Calculated properties

otherwise H-covered Si(001)-2×1, reaction C2H4(g) → C2H4* (addition to dangling bonds; one C atom bonds to each site) at the two atoms of one dimer (bare Si and bare Si), 2.36 nm² cell
functional: transition-state theory on HSE06-D3(BJ)//r2SCAN+rVV10 with a ωB97M-V cluster correction
remark: r2SCAN+rVV10 missed its lab check on barriers
log k (base 10, s⁻¹) referenced to the adsorbed state, T = 800 °C: 11.4
log k (base 10, s⁻¹) referenced to the adsorbed state, T = 1000 °C: 11.6